DFT results

Calculations on monoclinic Bi5TiNbWO15 (C2, No. 5) with r²SCAN yield a volume of 13.6 Å^3/atom.

Calculations on Zr4Au3 (I4/mmm) with r²SCAN yield a volume of 20.4 Å^3/atom.

With r²SCAN, we obtain for ScZr3TaC5 (R3m) a volume of 12.6 Å^3/atom.

With r²SCAN, we obtain for cubic Be15WS16 (I-43m, No. 217) a volume of 14.9 Å^3/atom.

With vdW-DF-cx, we obtain for trigonal CrSe2 (chromium diselenide) (P-3m1, No. 164) a volume of 19.3 Å^3/atom.

With HSE06+D3, we obtain for tetragonal Ag2InGaSe4 (I-4, No. 82) a volume of 25.4 Å^3/atom.

With r²SCAN, we obtain for trigonal Sr7CaTa32O88 (P312, No. 149) a volume of 13.1 Å^3/atom.

With optB86b-vdW, we obtain for orthorhombic LiHgAsO4 (Pnma, No. 62) a volume of 13.2 Å^3/atom.

With r²SCAN, we obtain for V3Mo3Ge2 (R32) a volume of 14.1 Å^3/atom.

Calculations on orthorhombic Ba2Pd2Ge (Fdd2, No. 43) with r²SCAN yield a volume of 26.3 Å^3/atom.

Calculations on Be3As2 (Ia-3) (no spin) with r2SCAN+rVV10 yield a volume of 14.8 Å^3/atom.

With r²SCAN, we obtain for tetragonal Mg2GeN2 (P4_2/mbc, No. 135) a volume of 11.8 Å^3/atom.